trigonal CsAsP₂O₈ (P-3, No. 147)
functional: r²SCAN
calculated least direct gap: 4.34 eV

Mn2Ga (I4/mmm)
functional: r²SCAN
states at the Fermi level: 0.82 per eV per atom

Sc8Cu2Ga (C2/m)
functional: r²SCAN
states at the Fermi level per eV per atom of its element (Sc 3d): 0.85
states at the Fermi level per eV per atom of its element (Cu 3d): 0.089
states at the Fermi level per eV per atom of its element (Ga 4s): 0.015
states at the Fermi level per eV per atom of its element (Ga 4p): 0.27

monoclinic MnCuBi₂O₆ (C2, No. 5)
functional: HSE
calculated least direct gap: 2.20 eV

tetragonal Al₈Cu₄Mg (I4/mmm, No. 139)
functional: r²SCAN
permittivity at 633 nm (ε1): -16
permittivity at 633 nm (ε2): 43

alpha-Np
functional: r²SCAN
absorption of a small sphere in water (400 to 700 nm): 7.5 μm²/μm³
absorption of a small sphere in water (700 to 1350 nm): 2.3 μm²/μm³

tetragonal Fe₂NbHf (P4/mmm, No. 123)
functional: r²SCAN
mean Bader charge (Hf): 1.23 e
mean Bader charge (Nb): 0.78 e
mean Bader charge (Fe): -1.00 e

Ho(SeO3)Cl (Pnma)
functional: r²SCAN
remark: 4f levels left out
gap slope with pressure: -51.7 meV/GPa
calculated gap slope with log volume: 1.84 eV
hydrostatic bulk modulus: 35.5 GPa